DFT results

compound; symmetry; case; method; remark; result
BiSbSeTe2; R3m; 2D form, 2 layers thick; PBEsol+D3(BJ); -; computed band-gap energy 0.45 eV
Cs3Rb5O4; Cm; -; GGA-PBEsol; doubtful; orientationally averaged effective hole mass (harmonic average) 2.996 m_0
HfTaNbC3; P3m1; Ti substituting for Hf, 1 in 4; GGA-PBE; -; ΔE_sub 0.35 eV
GaInAlN3; C2/m; -; GGA-PBEsol; -; E_f -0.37 eV atom⁻¹
Fe3Co2; R-3m; (0001) facet, d_slab = 12.3 Å; GGA-PBEsol; -; net magnetic moment μ 2.29 μB per atom
WGeSi; I4mm; -; PET-OMat-S (machine-learned potential); -; E_f -0.09 eV atom⁻¹
Ti2NbN3; P-3m1; (10-10) facet, d_slab = 5.2 Å; GGA-PBEsol; -; average DOS within approximately ±0.2 eV of the Fermi level 0.613 states/eV per atom
ZrCuSi2; P4/nmm; (100) facet, d_slab = 3.7 Å; WC; -; average DOS within approximately ±0.2 eV of the Fermi level 0.659 states/eV per atom
PtHg2GaPb2; R-3m; -; SevenNet-0 (machine-learned potential); doubtful: it relaxed to a cell whose proportions differ from the given one's by over 8%; lowest zone-center optical phonon frequency (negative if imaginary) 25.30 cm⁻¹
trigonal Se; P3_221; Br_{Se} defect, sublattice concentration 1/27; GGA-PBEsol; -; "cell parameter a 4.100 Å; unit-cell parameter c 5.099 Å; ⟨d_NN⟩ (dopant site, 2-fold coordination) 2.831 Å; change in average atomic volume 1.977 %"
RuCoSi2; -; thin (001)-oriented layer, ca. 9 Å thick, outermost ruthenium exchanged for nickel; GGA-PBE; -; average DOS within approximately ±0.2 eV of the Fermi level 0.693 states/eV per atom
Al3P2As; P3m1; (11-20) facet, d_slab = 7.8 Å; HSE06@PBE; -; computed smallest direct gap 2.159 eV
Pt2SSe2Te; P3m1; -; PBE+D3(BJ); -; average DOS within approximately ±0.4 eV of the Fermi level 0.279 states/eV per atom
Li5CuO2S; P4/mmm; S_{Cu} (q = 0) defect, vs. pure elements, 36 atoms/cell; PET-OMat-S+D3(BJ) (machine-learned potential); -; ΔE_f 0.86 eV
In3Al2GaSe3Te3; -; 2D form; HSE; doubtful; IP 5.26 eV
rock-salt InN; Fm-3m; (001) facet, d_slab = 9.3 Å; GGA-PBE; doubtful: it includes the strain energy of another functional's geometry; surface energy 0.67 J m⁻²
1T-HfSe2; -; 2D form, 3 layers thick; HSE06@PBE; -; EA 4.71 eV
Mg4SeTe3; Cm; (010) facet, d_slab = 9.0 Å; DFT-LDA; -; IP 6.09 eV
Pt2B; P6_3/mmc; (10-10) facet, d_slab = 10.2 Å; GGA-PBE; doubtful: the cells may differ in a second way, such as a distortion that only some of them made, so their differences needn't come from the stated change; "⟨d_NN⟩ 2.150 Å; slab thickness d between the centres of the outermost atoms 9.423 Å; minimum nearest-neighbour distance 2.089 Å"
KMg3ZnAsO3; Amm2; Si_{As} defect, sublattice concentration 1/4; GGA-PBE; -; "total spin magnetic moment of the cell 1.001 Bohr magnetons; largest atomic spin magnetic moment 0.209 Bohr magnetons"
Sc2InGaO6; R3; neutral O vacancy (site 1 of 2), 40-atom cell; HSE; -; "computed maximum gap around the Fermi energy 3.204 eV; computed energy of the lowest unoccupied state relative to the highest occupied state 3.204 eV"
InGaAlAs3; -; thin (010)-oriented layer, t_film ≈ 10 Å, surface ∥ parent {100}_tet, Sb replacing the outermost As; r²SCAN; -; IP 4.66 eV
R8 Si; -; (10-11) facet, H-capped slab of thickness 10.5 Å; GGA-PBE; -; surface formation energy with respect to the bulk and H2 molecules 0.110 J m⁻²
CuPt-ordered GaAlAs2; R3m; -; GGA-PBEsol; -; "cell parameter a 4.023 Å; unit-cell parameter c 19.70 Å"